DFT results

Ti5Ni6Al [Immm, orthorhombic]
functional: PET-OMat-S (machine-learned potential)
volume: 13 Å³/atom

Lu6Zn5Si [Cmmm, orthorhombic]
functional: MACE-MPA-0 (machine-learned potential)
volume: 21 Å³/atom

Li2Mn2TiSe6 [P-31m, trigonal]
functional: PBEsol
volume: 18 Å³/atom

SrRuFeGe2 [I-4m2, tetragonal]
functional: PET-OMat-S (machine-learned potential)
volume: 19 Å³/atom

VMo4Ir5 [P4/mmm, tetragonal]
functional: SevenNet-0 (machine-learned potential)
volume: 15 Å³/atom

Ta5Ru7 [P-3m1, trigonal]
functional: PET-OMat-S (machine-learned potential)
volume: 16 Å³/atom

Ta2CoAl3 [R-3m, rhombohedral]
functional: EAM (force field)
remark: doubtful: it relaxed to a cell whose proportions differ from the given one's by over 8%
volume: 16 Å³/atom

Mo2Ni11PdZn2 [I4/mmm]
functional: PBEsol
volume: 11 Å³/atom

MgHg4STe4 [I-4m2, tetragonal]
functional: r2SCAN+D3(BJ)-ATM
volume: 33 Å³/atom

Cd4Zn4Te3S5 [Cm, monoclinic]
functional: Stillinger-Weber (force field)
volume: 25 Å³/atom

Rb3NbSeSTe2 [Cm, monoclinic]
functional: r2SCAN
volume: 40 Å³/atom

MgNi3 [P6_3/mmc, hexagonal]
functional: EAM (force field)
remark: doubtful: it relaxed to a cell whose proportions differ from the given one's by over 8%
volume: 15 Å³/atom

half-Heusler TiIrAs [F-43m, cubic]
functional: r2SCAN
volume: 17 Å³/atom

Mg3Rh2Zn4 [C2/m, monoclinic]
functional: SevenNet-l3i5 (machine-learned potential)
volume: 15 Å³/atom

Pd2Se3 [Cmcm]
functional: HSE06+D3
volume: 23 Å³/atom

VIrRh4 [Cmmm, orthorhombic]
functional: r2SCAN
volume: 14 Å³/atom

ZnHfN2 [R-3m, rhombohedral]
functional: r2SCAN
volume: 14 Å³/atom

UAu2Al2 [Cmme, orthorhombic]
functional: LDA
remark: not the ground state
volume: 19 Å³/atom

BaSrTl2I6 [R3, rhombohedral]
functional: PBEsol
volume: 47 Å³/atom

La3ScO6 [Amm2, orthorhombic]
functional: PBEsol
volume: 15 Å³/atom

PdCo2RhO6 [R3]
functional: PET-OMat-S (machine-learned potential)
volume: 10 Å³/atom

BaCa3Pd2O6 [C2, monoclinic]
functional: MACE-MPA-0 (machine-learned potential)
volume: 15 Å³/atom

TaNbMo12 [R-3, rhombohedral]
functional: PET-OMat-S (machine-learned potential)
volume: 16 Å³/atom

NaAg5As2S8 [Pm, monoclinic]
functional: PBEsol
volume: 22 Å³/atom